| compound | system | method | remark | result |
|---|---|---|---|---|
| aqueous Ge–O bond-breaking reaction between H2O and Ge(OH)₃-OSiH₃ (a molecular model of the oxide of SiGe) | 1 extra explicit H2O, pure water, associative mechanism | PBE0-D3(BJ)/SMD//B3LYP-D4 | this method missed its lab check | Gibbs free energy of association of the separated reactants into the reactant complex at 25 °C 12.3 kJ mol⁻¹; Gibbs energy of the addition intermediate at 25 °C measured from the isolated reactants 33.6 kJ mol⁻¹; G(TS2) − ΣG(isolated reactants) for Ge–O bond breaking with 2 H transfers at 25 °C 76.6 kJ mol⁻¹; ΔG(separated reactants → product complex) at 25 °C 21.8 kJ mol⁻¹ |
| neutral hydrolysis of the Si–O bond in the Al silicate model cluster SiF₃-OAl(OH)₂(H₂O) in water | associative reaction in pure water with 3 more waters included explicitly | PBE0-D3(BJ)/SMD//B3LYP-D4 | this method missed its lab check; includes the metal's uptake of water; the metal may hold too few waters; forms with a further bridge, which can be much lower, were left out | Gibbs free energy of association of the separated reactants into the reactant complex at 25 °C -24.7 kJ mol⁻¹; Gibbs free energy of the first transition state (Si-O bond formation and H transfer) relative to the separated reactants at 25 °C 14.6 kJ mol⁻¹; ΔG for forming the first intermediate, an adduct, from the separate reactants at 25 °C -9.3 kJ mol⁻¹; free energy of the hydrogen-transfer transition state TS2 with respect to the isolated reactants at 25 °C 10.0 kJ mol⁻¹; Gibbs free energy of the second intermediate (adduct) relative to the separated reactants at 25 °C 3.7 kJ mol⁻¹; relative Gibbs energy of TS3 (Si-O scission, 25 °C, separated reactants = 0) 20.4 kJ mol⁻¹ |
| aqueous cleavage of the Ti-N bond of Ti(OH)3-NHTi(OH)3 (a cluster model of the oxidised surface of a nitride of Ti) by HF2⁻ with NH4⁺ | microsolvated by 3 additional H2O, c(preassociated etchant) = 1 mol/L, entering ligand first adds to the metal center | ωB97M-V/SMD//B3LYP-D4 | this method missed its lab check; includes the metal's uptake of water; the metal may hold too few waters; forms with a further bridge, which can be much lower, were left out | Gibbs free energy of association of the separated reactants into the reactant complex at 25 °C -29.0 kJ mol⁻¹; first transition-state free energy referenced to the reactants at infinite separation (titanium–fluorine bond formation, 25 °C) -19.9 kJ mol⁻¹; ΔG of the first intermediate (bond unbroken, new non-aqua ligand on the metal) vs. separated reactants at 25 °C -67.0 kJ mol⁻¹; ΔG‡(TS2) with respect to the separated reactants for Ti–F bond formation at 25 °C -44.5 kJ mol⁻¹; G(INT2) − G(separated reactants) at 25 °C (bond intact, new non-aqua ligand on the metal) -87.6 kJ mol⁻¹; ΔG(separated reactants → product complex) at 25 °C -145.6 kJ mol⁻¹ |
| AcOOH-mediated oxidation of the silicon model compound Si(OH)₃–SiH(SiH₃)₂ at its Si–Si bond in water | reactants plus 3 explicit H2O, etchant conc. 1 M, multistep oxidative route | PBE0-D3(BJ)/SMD//B3LYP-D4 | this method missed its lab check | Gibbs free energy of association of the separated reactants into the reactant complex at 25 °C 9.3 kJ mol⁻¹; Gibbs free energy of the first transition state (Si-O bond formation and H transfer) relative to the separated reactants at 25 °C 67.5 kJ mol⁻¹; ΔG for forming the first intermediate, an adduct, from the separate reactants at 25 °C 55.9 kJ mol⁻¹; Gibbs free energy of the second intermediate (adduct) relative to the separated reactants at 25 °C 44.3 kJ mol⁻¹; free energy of transition state 3 relative to the isolated reactants, Si-O bond forming while the Si-Si and O-O bonds break with H transfer, 25 °C 55.7 kJ mol⁻¹; ΔG(separated reactants → product complex) at 25 °C -498.3 kJ mol⁻¹ |